Calculated properties

- orthorhombic SnIn₂O₅ [Pnma], aluminum interstitial (Alᵢ): the study of a defect (r2SCAN, against HSE06's band edges) defect's formation energy in mid-gap, under the growth that favours it -2.57 eV, interstitial's formation energy in mid-gap, from its element -6.64 eV
- chalcopyrite MgGeSb₂, palladium-for-germanium substitution (Pd_Ge): the study of a defect (r2SCAN+rVV10, against HSE06's band edges) defect's formation energy in mid-gap, under the growth that favours it 2.01 eV
- Ca6Si2O [P21/c], interstitial Cl: the study of a defect (r2SCAN, against HSE06's band edges) defect's formation energy in mid-gap, under the growth that favours it 0.69 eV, interstitial's formation energy in mid-gap, from its element -3.44 eV
- monoclinic CdAg₂SiTeSe₃ [Cm], copper-for-cadmium substitution (Cu_Cd): the study of a defect (r2SCAN+rVV10, against HSE06's band edges) defect's formation energy in mid-gap, under the growth that favours it 0.15 eV
- tetragonal HgCuAgSiSe₄ [I4̄], titanium-for-silicon substitution (Ti_Si): the study of a defect (r2SCAN, against HSE06's band edges) defect's formation energy in mid-gap, under the growth that favours it 0.47 eV
- alpha-Ga₄GeO₈ [C2/m], chromium-for-germanium substitution (Cr_Ge): the study of a defect (r2SCAN, against HSE06's band edges) defect's formation energy in mid-gap, under the growth that favours it 0.27 eV
- δ-GaSe [P6₃mc], arsenic-for-selenium substitution (As_Se): the study of a defect (r2SCAN+rVV10, against HSE06's band edges) defect's formation energy in mid-gap, under the growth that favours it 0.45 eV
- tetragonal Ga₂InAg₃Se₆ [I4̄], chromium-for-silver substitution (Cr_Ag): the study of a defect (r2SCAN+rVV10, against HSE06's band edges) defect's formation energy in mid-gap, under the growth that favours it 1.02 eV
- monoclinic Lu₂Ge₂O₇ [C2/m], oxygen vacancy (V_O): the study of a defect (r2SCAN, against HSE06's band edges) defect's formation energy in mid-gap, under the growth that favours it 0.37 eV
- Ruddlesden-Popper Ba2ZrO4 [I4/mmm], interstitial N: the study of a defect (r2SCAN, against HSE06's band edges) defect's formation energy in mid-gap, under the growth that favours it 4.15 eV, interstitial's formation energy in mid-gap, from its element 3.12 eV
- antifluorite Mg₂Si, sodium interstitial (Naᵢ): the study of a defect (r2SCAN, against HSE06's band edges) defect's formation energy in mid-gap, under the growth that favours it 0.47 eV, interstitial's formation energy in mid-gap, from its element 0.47 eV
- orthorhombic Ag₂SiSe₃ [Cmc2₁], zinc-for-silicon substitution (Zn_Si): the study of a defect (r2SCAN+rVV10, against HSE06's band edges) defect's formation energy in mid-gap, under the growth that favours it 0.62 eV
- thortveitite-type Sc2Ge2O7 [C2/m], Li on Sc's site: the study of a defect (r2SCAN, against HSE06's band edges, with one trapped carrier's self-interaction removed) defect's formation energy in mid-gap, under the growth that favours it 0.72 eV
- scheelite HfGeO₄, palladium-for-germanium substitution (Pd_Ge): the study of a defect (r2SCAN, against HSE06's band edges) defect's formation energy in mid-gap, under the growth that favours it 2.01 eV
- monoclinic ZnCu₂SiTe₂Se₂ [C2], silver-for-zinc substitution (Ag_Zn): the study of a defect (r2SCAN, against HSE06's band edges) defect's formation energy in mid-gap, under the growth that favours it -0.14 eV
- orthorhombic Sc₂Se₃ [Fddd], lithium-for-scandium substitution (Li_Sc): the study of a defect (r2SCAN, against HSE06's band edges) defect's formation energy in mid-gap, under the growth that favours it 0.57 eV, defect's formation energy in mid-gap on its cheapest site, under the growth that favours it 0.57 eV
- tetragonal Sn₂BeMgP₄ [I4̄], gallium-for-tin substitution (Ga_Sn): the study of a defect (r2SCAN, against HSE06's band edges, with one trapped carrier's self-interaction removed) defect's formation energy in mid-gap, under the growth that favours it 0.48 eV
- rhombohedral BiLaO₃ [R3c], beryllium interstitial (Beᵢ): the study of a defect (r2SCAN, against HSE06's band edges) defect's formation energy in mid-gap, under the growth that favours it 2.59 eV, interstitial's formation energy in mid-gap, from its element -1.05 eV
- monoclinic Zr₂ON₂ [C2/m], gold interstitial (Auᵢ): the study of a defect (r2SCAN, against HSE06's band edges) defect's formation energy in mid-gap, under the growth that favours it 4.33 eV, interstitial's formation energy in mid-gap, from its element 4.33 eV
- tetragonal SnHgCu₂S₄ [I4̄2m], phosphorus interstitial (Pᵢ): the study of a defect (r2SCAN, against HSE06's band edges) defect's formation energy in mid-gap, under the growth that favours it 2.89 eV, interstitial's formation energy in mid-gap, from its element 2.77 eV
- 1T-ZrS₂, arsenic-for-sulfur substitution (As_S): the study of a defect (r2SCAN+rVV10, against HSE06's band edges) defect's formation energy in mid-gap, under the growth that favours it 1.64 eV
- alpha-Mo₃Bi₂O₁₂, zinc-for-bismuth substitution (Zn_Bi): the study of a defect (r2SCAN, against HSE06's band edges) defect's formation energy in mid-gap, under the growth that favours it 1.40 eV
- uzonite (As₄S₅), silver interstitial (Agᵢ): the study of a defect (r2SCAN+rVV10, against HSE06's band edges) defect's formation energy in mid-gap, under the growth that favours it 0.48 eV, interstitial's formation energy in mid-gap, from its element 0.31 eV
- B3 BeS, indium-for-beryllium substitution (In_Be): the study of a defect (r2SCAN, against HSE06's band edges, with one trapped carrier's self-interaction removed) defect's formation energy in mid-gap, under the growth that favours it 1.17 eV